Simulation summary

r²SCAN predicts that the (Zr(Al)–Hᵢ) defect complex in 2H-aluminum nitride (charge 0) has a Bader charge of N (mean over 3 atoms 2.0 Å from the defect's centre) of -2.19 e, a Bader charge of Al (mean over 2 atoms 2.3 Å from the defect's centre) of 2.41 e, a Bader charge of Al (mean over 2 atoms 2.8 Å from the defect's centre) of 2.40 e, a Bader charge of N (mean over 3 atoms 2.9 Å from the defect's centre) of -2.38 e, a Bader charge of N (one atom 3.1 Å from the defect's centre) of -2.26 e and a Bader charge of Al (one atom 3.3 Å from the defect's centre) of 2.40 e.